Calculated properties

formula & case & functional & remark & thermodynamic threshold (T = 0 K) [eV] \\
\hline
the gas-phase dissociative electron attachment e⁻ + SiMe3(iPr) → SiMe3 + iPr⁻ & - & B2GP-PLYP-D3(BJ)//ωB97X-D3(BJ) & not checked against measurements & 3.89 \\
gas-phase ion-pair formation e⁻ + SiF3(OtBu) → SiF2(OtBu)⁺ + F⁻ + e⁻ & - & r2SCAN-D4//ωB97X-D3(BJ) & not checked against measurements & 11.12 \\
gas-phase dissociative electron attachment e⁻ + SbMe2(SMe) → SbMe2 + SMe⁻ & - & ωB97M-V//ωB97X-D3(BJ) & not checked against measurements & 0.72 \\
gas-phase dissociative ionization e⁻ + GaMe2(NEt2) → GaMe(NEt2)⁺ + CH3 + 2 e⁻ & - & r2SCAN-D4//ωB97X-D3(BJ) & not checked against measurements & 8.72 \\
dissociative ionization of gaseous AlI by electron impact to give Al + I⁺ + 2 e⁻ & - & CCSD(T)//ωB97X-D3(BJ) & not checked against measurements & 13.87 \\
dissociative ionization of gaseous BF(OH$_{2}$) to BF⁺ + H$_{2}$O + 2e⁻ by electron impact & - & ωB97M-V//ωB97X-D3(BJ) & not checked against measurements; the neutral has a lower form & 11.13 \\
gas-phase dissociative electron attachment e⁻ + ZrCl3(dmp) → ZrCl3⁻ + dmp & dmp: 3-dimethylaminopropyl & B2GP-PLYP-D3(BJ)//ωB97X-D3(BJ) & not checked against measurements; a ground state's spin is unsure; spin-contaminated & 2.60 \\
gas-phase negative ion formation via e⁻ + SeHBr → SeH + Br⁻ & - & r2SCAN-D4//ωB97X-D3(BJ) & not checked against measurements & -1.18 \\
gas-phase ion-pair formation e⁻ + Si(vinyl)F2 → SiF2⁻ + C2H3⁺ + e⁻ & - & ωB97M-V//ωB97X-D3(BJ) & not checked against measurements & 10.18 \\
gas-phase dissociative ionization e⁻ + GeMe(OH) → Ge(OH)⁺ + CH3 + 2 e⁻ & - & ωB97M-V//ωB97X-D3(BJ) & not checked against measurements & 9.56 \\
gas-phase dissociative ionization e⁻ + Al(SiMe3)Cl2 → AlCl2⁺ + SiMe3 + 2 e⁻ & - & B2GP-PLYP-D3(BJ)//ωB97X-D3(BJ) & not checked against measurements & 10.88 \\
gas-phase ion-pair formation e⁻ + nPrOH → CH3CH2CHOH⁺ + H⁻ + e⁻ & parent molecule: 1-propanol & B2GP-PLYP-D3(BJ)//ωB97X-D3(BJ) & not checked against measurements & 9.92 \\
TaBr$_{4}$⁺ formation from gas-phase TaBr$_{5}$ (e⁻ + TaBr$_{5}$ → TaBr$_{4}$⁺ + Br + 2e⁻) & - & B2GP-PLYP-D3(BJ)//ωB97X-D3(BJ) & not checked against measurements & 9.74 \\
the gas-phase dissociative ionization e⁻ + SbBr → Sb + Br⁺ + 2 e⁻ & - & CCSD(T)//ωB97X-D3(BJ) & not checked against measurements & 14.15 \\
electron-impact ion-pair formation from gas-phase AlCl(OSiH$_{3}$) yielding AlCl⁺ and SiH$_{3}$O⁻ & - & PBE0-D3(BJ)//ωB97X-D3(BJ) & not checked against measurements & 9.73 \\
gas-phase negative ion formation via e⁻ + PH$_{2}$F → PHF + H⁻ & - & ωB97M-V//ωB97X-D3(BJ) & not checked against measurements & 2.56 \\
dipolar dissociation (DD) channel e⁻ + CoCl$_{2}$(OH$_{2}$) → Cl⁻ + [CoCl(OH$_{2}$)]⁺ + e⁻ (gas phase) & - & PBE0-D3(BJ)//ωB97X-D3(BJ) & not checked against measurements & 7.73 \\
the gas-phase dissociative electron attachment e⁻ + SiH2FBr → SiH2F + Br⁻ & - & CCSD(T)//ωB97X-D3(BJ) & not checked against measurements & 0.85 \\
gas-phase dissociative electron attachment e⁻ + SiF2(OiPr) → SiF(OiPr) + F⁻ & - & B2GP-PLYP-D3(BJ)//ωB97X-D3(BJ) & not checked against measurements & 1.15 \\
gas-phase negative ion formation via e⁻ + RuO$_{2}$Br → RuOBr + O⁻ & - & PBE0-D3(BJ)//ωB97X-D3(BJ) & not checked against measurements; a ground state's spin is unsure & 3.36 \\
gas-phase dissociative ionization e⁻ + WF6(NMe3) → WF5(NMe3)⁺ + F + 2 e⁻ & - & B2GP-PLYP-D3(BJ)//ωB97X-D3(BJ) & not checked against measurements & 11.45 \\
the gas-phase dissociative electron attachment e⁻ + Ti(MeCp)Cl3 → Ti(MeCp)Cl2⁻ + Cl & - & PBE0-D3(BJ)//ωB97X-D3(BJ) & not checked against measurements & 2.20 \\
gas-phase ion-pair formation e⁻ + BMe(OtBu) → BMe⁺ + OtBu⁻ + e⁻ & - & PBE0-D3(BJ)//ωB97X-D3(BJ) & not checked against measurements & 11.76 \\
gas-phase dissociative ionization e⁻ + AlH(NEt2) → Al(NEt2)⁺ + H + 2 e⁻ & - & B2GP-PLYP-D3(BJ)//ωB97X-D3(BJ) & not checked against measurements & 9.31 \\